Computed values

Crystal  Symmetry  System  Functional  Result
trigonal Mg2 S1 Se5 Zn4  P3m1  (0001) biaxial strain, ε = +0.8%  HSE06@PBE  calculated minimum direct energy gap 2.443 eV
Zr2SeTe3  Pm  -  PBE+D3(BJ)  N(E) within ~0.4 eV of E_F 0.308 states/eV per atom
tetragonal Ba1 O6 Pb1 Sn2  P4/mmm  -  SevenNet-0 (machine-learned potential)  formation energy -1.81 eV/atom
Mo4Se7Te  Pm  -  PBE+D3(BJ)  m_h* (harmonic average over directions) 1.026 mₑ; G_H 41.05 GPa; Young's modulus (Voigt–Reuss–Hill average) 98.51 GPa; isotropic Poisson ratio (VRH) 0.200